First-principles data

orthorhombic In2 S3 [Pbam], atomically thin sheet, 2-layer-thick film by DFT-LDA -> conduction-band effective mass 0.25 m_0
monoclinic Hf2 Pt1 S3 Se3 [Cm] by optB88-vdW (remark: doubtful) -> conduction-band effective mass 0.48 m_0
rhombohedral Ca2 Hg1 I4 [R-3m] by r2SCAN meta-GGA -> conduction-band effective mass 0.83 m_0
monoclinic Ba1 I6 S3 Sr5 [Cm] by HSE06+D3 (remark: doubtful) -> conduction-band effective mass 0.79 m_0
rhombohedral As2 Hg1 K2 Na2 [R-3m] by r2SCAN meta-GGA -> conduction-band effective mass 0.26 m_0
LiAl5S4Se4 [P-42m] by SCAN+rVV10 -> conduction-band effective mass 0.47 m_0
orthorhombic Ag3 As1 S4 [Pmn2<sub>1</sub>] by DFT (PBEsol) (remark: doubtful: the gap is so narrow that the bands may be inverted) -> conduction-band effective mass 0.08 m_0
Cs2NaLiTeSe [I212121] by DFT-LDA -> conduction-band effective mass 0.22 m_0
As2O3 [C2], sheet, 4 layers by r2SCAN+D3(BJ) -> conduction-band effective mass 1.26 m_0
trigonal Br6 Ge1 Pb2 [P-31m], atomically thin sheet, layer count 1 by r2SCAN+rVV10 -> conduction-band effective mass 0.32 m_0
orthorhombic C<sub>2</sub>N<sub>2</sub>H<sub>5</sub>Cl [Cmc2<sub>1</sub>], atomically thin sheet, 2-layer-thick film by HISS -> conduction-band effective mass 2.74 m_0
In2AlGa3Te5Se [Cm] by DFT-LDA -> conduction-band effective mass 0.18 m_0
monoclinic Mo2 S1 Se5 W1 [Cm] by r2SCAN+rVV10 (remark: doubtful) -> conduction-band effective mass 0.63 m_0
orthorhombic Al1 Ga1 N1 P1 [Pmc2<sub>1</sub>] by HSE06 hybrid DFT -> conduction-band effective mass 0.27 m_0
tetragonal Cl4 Cs2 O2 Os1 [I4/mmm] by HISS -> conduction-band effective mass 4.82 m_0
Al4Si2SeS [I-4] by MS2 -> conduction-band effective mass 0.41 m_0
MoTe2 [P-6m2] by r2SCAN+rVV10 -> conduction-band effective mass 0.55 m_0
tetragonal Be1 S5 Zn4 [I-4m2] by mBEEF -> conduction-band effective mass 0.26 m_0
rhombohedral Mo2 Nb2 O11 [R-3m] by r2SCAN+D3(BJ) -> conduction-band effective mass 0.69 m_0
Ca2MgWN4 [Pmn21] by DFT (PBEsol) -> conduction-band effective mass 1.29 m_0
Cs2InBiI6 [R3] by HSE06 hybrid DFT (remark: doubtful) -> conduction-band effective mass 0.19 m_0
Zn4SeSTe2 [I-4] by HSE06 hybrid DFT -> conduction-band effective mass 0.13 m_0
triclinic Br3 Cl3 Hg1 In1 Tl1 [P1] by LAK (remark: doubtful) -> conduction-band effective mass 1.34 m_0
rhombohedral Ga4 In1 P5 [R3m] by DFT (PBEsol) -> conduction-band effective mass 0.13 m_0